Simulation summary

| compound | case | theory | remark | energy barrier for polarization reversal [meV per formula unit] |
|---|---|---|---|---|
| wurtzite ZnO containing 8.33 at.% beryllium relative to total cations | fully relaxed, one Zn<sub>44</sub>Be<sub>4</sub>O<sub>48</sub> SQS, lowest unconstrained polarization switching pathway found for 48 f.u. | DFT (PBEsol) | not checked against measurements | 55.7 |